CdSiAsP [I2₁2₁2₁] / DFT (r2SCAN) / lowest ω_opt(Γ) (< 0 if imaginary) 58.65 cm⁻¹ / relative permittivity εr (electronic contribution, averaged over directions) 10.41 / n_avg (long-wavelength limit, mean over directions) 3.227
Ir2AgZn4 [Cmmm] / DFT-PBEsol / lowest ω_opt(Γ) (< 0 if imaginary) 62.49 cm⁻¹ / electron-phonon coupling parameter 0.167 / electronic MFP λe (T = 300 K) 24.15 nm